DFT results

* InMg in P4/mmm, no. 123: r2SCAN lowest ω_opt(Γ) (< 0 if imaginary) 139.2 cm-1